Computed values

[r2SCAN+rVV10] germanium monoxide (GeO) (Imm2), at 1 GPa (remark: without LO-TO splitting): highest-frequency Γ mode without LO–TO splitting = 628 cm⁻¹
[PET-OMat-S (machine-learned potential)] AgCo₂Hf (P4/mmm) (remark: without LO-TO splitting): highest-frequency Γ mode without LO–TO splitting = 233 cm⁻¹
[DFT-r2SCAN] CuAuMg₄ (I422) (remark: without LO-TO splitting): highest-frequency Γ mode without LO–TO splitting = 267 cm⁻¹
[DFT-PBEsol] Au₂ScHgSi₂ (P6̄m2) (remark: without LO-TO splitting): highest-frequency Γ mode without LO–TO splitting = 336 cm⁻¹
[DFT-r2SCAN] Sr₄Sb₂O (I4mm) (remark: without LO-TO splitting): highest-frequency Γ mode without LO–TO splitting = 296 cm⁻¹
[PBE0] Cu2NiSiO4 (P2/m), -1.6% uniaxial strain along [001] (remark: without LO-TO splitting): highest-frequency Γ mode without LO–TO splitting = 822 cm⁻¹
[SevenNet-0 (machine-learned potential)] PbZnCu₂S₄ (I4̄2m) (remark: without LO-TO splitting): highest-frequency Γ mode without LO–TO splitting = 268 cm⁻¹
[GAM] Al₂GaIn₂Sb₅ (R3m) (remark: without LO-TO splitting): highest-frequency Γ mode without LO–TO splitting = 296 cm⁻¹